Computed values

According to HSE06 ΔSCF on r2SCAN+rVV10 geometries, a surface Ti atom (bonded to 6 O; 1.5 Å below the adsorbate-free surface's top heavy atom) beside intact adsorbed ClF3 on hydroxylated anatase TiO$_2$ (001) facet with 4.7 singly coordinated OH groups per nm² (coverage 0.78 × 10¹⁴ cm⁻²) (remark: its lab check passed, but had no case like this; the real surface's full reconstruction is left out; partly dissociated, with a bond stretched by over 18%; its calibration, in a metal, may not carry over; less sure for a transition metal in a compound) has a Ti 2p3/2 core-level binding energy (CLBE, from the surface's pre-adsorption vacuum level, aligned to one measured peak) of 463.73 eV. At the r2SCAN ΔSCF on r2SCAN+rVV10 geometries level, a surface Hf atom (bonded to 6 O, and to F of the adsorbate; 1.8 Å below the adsorbate-free surface's top heavy atom) beside intact adsorbed SF4 on hydroxylated monoclinic HfO$_2$ ($\bar{1}$11) facet with 2.3 terminal OH and 2.3 μ-OH groups per nm² (coverage 0.76 × 10¹⁴ cm⁻²) (remark: its lab check passed, but had no case like this; partly dissociated, with a bond stretched by over 18%; its calibration, in a metal, may not carry over; at best metastable, as a reacted form is lower; less sure for a transition metal in a compound) shows a Hf 4f7/2 core-level binding energy (CLBE, from the surface's pre-adsorption vacuum level, aligned to one measured peak) of 21.51 eV.